Simulation summary

antipolar HfO₂ (orthorhombic, Pbca, No. 61) with cation-site occupancies of 12.5% Gd and 6.25% Si and a compensating O-site vacancy fraction of 3.12%, relaxed lattice parameters and positions (zero stress), one Hf₂₆Gd₄Si₂O₆₂ SQS, no configurational averaging / r2SCAN+rVV10 / ECN of O: 3.1 / average bond length of O: 2.083 Å
Hf₀.₂₅Zr₀.₇₅O₂, tetragonal, S.G. P42/nmc, 3.12% of cation sites occupied by Si, relaxed lattice parameters and positions (zero stress), one Zr₂₄Hf₇SiO₆₄ SQS, no configurational averaging / r2SCAN+rVV10 / ECN of O: 3.2 / average bond length of O: 2.115 Å
ZB ZnO containing 4.17% sodium and 4.17% indium (cation basis), relaxed lattice parameters and positions (zero stress), one Zn₄₄Na₂In₂O₄₈ SQS, no configurational averaging / r2SCAN+rVV10 / ECN of O: 3.9 / average bond length of O: 1.974 Å
antipolar o-Hf₀.₅Zr₀.₅O₂ (Pbca) with 6.25% Sr cation substitution compensated by 3.12% vacancies on the O sublattice, in-plane cell vectors of the polar phase's (111) plane scaled by -2% biaxial strain, own orientation of lowest energy, one special quasi-random Hf₁₅Zr₁₅Sr₂O₆₂ cell / r2SCAN+rVV10 / ECN of O: 3.3 / average bond length of O: 2.122 Å
B3-type Zn₀.₆₇Mg₀.₃₃O:La with cation-site occupancies of 12.5% La and 6.25% compensating vacancies, relaxed lattice parameters and positions (zero stress), one Zn₂₃Mg₁₆La₆O₄₈ SQS, no configurational averaging / r2SCAN+rVV10 / ECN of O: 3.4 / average bond length of O: 1.983 Å
cation-codoped polar orthorhombic HfO₂ containing Sr (6.25% of cation sites) and W (6.25% of cation sites), relaxed lattice parameters and positions (zero stress), one Hf₂₈Sr₂W₂O₆₄ SQS, no configurational averaging / r2SCAN+rVV10 / ECN of O: 3.2 / average bond length of O: 2.116 Å
polar orthorhombic (Pca21) Hf₀.₅Zr₀.₅O₂ with Sn on 6.25% of the cation sites, (111) film, +2% epitaxial strain, one Hf₁₅Zr₁₅Sn₂O₆₄ SQS supercell / r2SCAN+rVV10 / ECN of O: 3.3 / average bond length of O: 2.141 Å
HfO₂, tetragonal, S.G. P42/nmc, cation sites 6.25% Sc and 6.25% V, relaxed lattice parameters and positions (zero stress), one Hf₂₈Sc₂V₂O₆₄ SQS, no configurational averaging / r2SCAN+rVV10 (remark: the tetragonal cell is distorted, and is tetragonal only on average) / ECN of O: 3.1 / average bond length of O: 2.081 Å
non-polar orthorhombic (Pbcn) HfO2 with Al on 12.5% of the cation sites, Si on 6.25% of the cation sites and compensating vacancies on 3.12% of the O sites, stress-free, one quasi-random Hf26Al4Si2O62 cell / r2SCAN+rVV10 / ECN of O: 2.7 / average bond length of O: 2.002 Å
monoclinic (P21/c) Hf₀.₅Zr₀.₅O₂ where Sc occupies 3.12% of the cation sites and H occupies 1.56% of the anion sites, relaxed lattice parameters and positions (zero stress), one Zr₁₆Hf₁₅ScO₆₃H SQS, no configurational averaging / r2SCAN+rVV10 / ECN of O: 3.5 / average bond length of O: 2.134 Å / ECN of H: 2.9 / average bond length of H: 2.137 Å
antipolar o-Hf₀.₅Zr₀.₅O₂ (Pbca) with 3.12% Ba cation substitution compensated by 1.56% vacancies on the O sublattice, in-plane cell vectors of the polar phase's (001) plane scaled by +2% biaxial strain, own orientation of lowest energy, one special quasi-random Zr₁₆Hf₁₅BaO₆₃ cell / r2SCAN+rVV10 / ECN of O: 3.3 / average bond length of O: 2.147 Å
Pca2₁ Hf₀.₅Zr₀.₅O₂ with 6.25% Lu on cation sites, compensated by vacancies on 1.56% of O sites, in-plane cell vectors of the polar phase's (001) plane scaled by 0% biaxial strain, own orientation of lowest energy, one special quasi-random Hf₁₅Zr₁₅Lu₂O₆₃ cell / r2SCAN+rVV10 / ECN of O: 3.4 / average bond length of O: 2.139 Å
Al,P co-doped antipolar orthorhombic Pbca HfO₂ with 6.25% Al and 6.25% P on the cation sites, relaxed lattice parameters and positions (zero stress), one Hf₂₈Al₂P₂O₆₄ SQS, no configurational averaging / r2SCAN+rVV10 / ECN of O: 3.0 / average bond length of O: 2.034 Å
Zn₀.₆₇Mg₀.₃₃O:Na (layered hexagonal, planarity enforced, Na = 8.33% of cations, compensating V_O = 4.17% of O sites), relaxed lattice parameters and positions (zero stress), one Zn₂₈Mg₁₆Na₄O₄₆ SQS, no configurational averaging / r2SCAN+rVV10 / ECN of O: 4.6 / average bond length of O: 2.035 Å
antipolar o-Hf₀.₅Zr₀.₅O₂ (Pbca) with 3.12% Sr cation substitution compensated by 1.56% vacancies on the O sublattice, in-plane cell vectors of the polar phase's (001) plane scaled by +2% biaxial strain, own orientation of lowest energy, one special quasi-random Zr₁₆Hf₁₅SrO₆₃ cell / r2SCAN+rVV10 / ECN of O: 3.3 / average bond length of O: 2.148 Å